With r²SCAN, we obtain for beryllium tungstate(011̄2) surface [#152] a surface formation energy of 0.57 J/m^2.

Calculations on antiperovskite La₃SnC(210) surface with r2SCAN+rVV10 yield a surface formation energy of 1.08 J/m^2.

Calculations on CuMg₂InS₄(101) surface [#121] with r²SCAN yield a surface formation energy of 0.67 J/m^2.

With r²SCAN, we obtain for c-trihafnium tetranitride(110) surface a surface formation energy of 2.37 J/m^2.

Calculations on Zn₂ScTi₂NbO₁₀(010) surface [#57] with r²SCAN yield a surface formation energy of 0.88 J/m^2.

With r²SCAN, we obtain for the (001) surface of Mg2Zr3N5 [Cmmm] a surface formation energy of 1.37 J/m^2.

Calculations on the (001) surface of Li2Ti9N12 [C2/m] with PBEsol yield a surface formation energy of 0.56 J/m^2.

Calculations on the (211) surface of Pd4Pt4Bi [I4/mmm] with r2SCAN+rVV10 yield a surface formation energy of 1.91 J/m^2.

Calculations on ordered TiOs₂Sn₀.₅Ge₀.₅(111) surface [#123] with r²SCAN yield a surface formation energy of 2.54 J/m^2.

Calculations on KSnP(101̄3) surface [#186] with r²SCAN (remark: may be polar) yield a surface formation energy of 0.53 J/m^2.

With r2SCAN+rVV10, we obtain for Be₄PoTe₃(110) surface [#215] a surface formation energy of 0.55 J/m^2.

Calculations on ordered K₀.₅Na₀.₅TaO₃(211) surface [#225] with r²SCAN yield a surface formation energy of 1.12 J/m^2.

With r²SCAN, we obtain for the (0001) surface of (NH4)6Tl3Mg8OsF27 [R-3] (remark: may be polar) a surface formation energy of 0.92 J/m^2.

Calculations on the (01-19) surface of Pt2Ti13N12 [P-3m1] with r²SCAN yield a surface formation energy of 1.47 J/m^2.

With r²SCAN, we obtain for the (103) surface of BeSi3As2 [P-4m2] (remark: may be polar) a surface formation energy of 1.37 J/m^2.

Calculations on NaGaSe₂(100) surface [#33] with r2SCAN+rVV10 yield a surface formation energy of 0.43 J/m^2.